Calculated properties

Task: estimate the r2SCAN on r2SCAN+rVV10 geometries result for reacted SiF2 (turned into F2HOSi (with OH from the slab, on Si)) on (2×1)-reconstructed Si(100) surface with one Si–OH and one Si–H per dimer, all Si–OH on the same side of the row (coverage 0.85 per nm²) (remark: the surface is metastable, as it has a lower form; other products may be lower).
Answer: ΔVL on adsorption with respect to the adsorbate-free substrate 0.54 eV

Task: estimate the r2SCAN on r2SCAN+rVV10 geometries result for the adsorbed product of the step O-H* + O-Hf(NEtMe)3* → (O)2Hf(NEtMe)2* + HNEtMe (earlier: Hf(NEtMe)4 binds at O-H and loses NEtMe as HNEtMe) on amorphous HfO2 with 6.7 OH per nm² (coverage 0.84 per nm²) (remark: one small patch, and a learned potential made the glass; the product may have lower forms).
Answer: ΔVL on adsorption with respect to the adsorbate-free substrate 0.17 eV

Task: estimate the r2SCAN on r2SCAN+rVV10 geometries result for the adsorbed product of the step O-Hf(OEt)3* → O-HfH(OEt)2* + MeCH=O (earlier: Hf(OEt)4 monomer binds at O-H and loses OEt as EtOH) on SiO2(101) (α-cristobalite, single SiOH: 4.9 nm⁻²) (coverage 0.61 per nm²) (remark: the product may have lower forms).
Answer: ΔVL on adsorption with respect to the adsorbate-free substrate -0.24 eV